When a polar o-phase (Pca21) Hf₀.₅Zr₀.₅O₂ (011) film with 8 layers of metal ions and vacuum on both sides (spontaneous polarization along c, Hf and Zr on alternating atomic planes, 2:1 F-for-O exchange, 3 O replaced per 37 Å² of each surface) is calculated with r2SCAN+rVV10 (remark: not checked against measurements; includes the effect of the field from its faces' net charge), the ΔE vs. bulk m-phase (P21/c) and free HF and H₂O at 0 K is -181.8 meV per cation.

When a free-standing (111) film of 5 cation layers cut from polar orthorhombic (Pca21) ZrO2 (polar axis c, with 4 × (O replaced by 2 F) on each face per 46 Å² cell) is calculated with LDA on r2SCAN+rVV10 geometries (remark: not checked against measurements; includes the effect of the field from its faces' net charge), the ΔE vs. bulk m-phase (P21/c) and free HF and H₂O at 0 K is -268.9 meV per cation.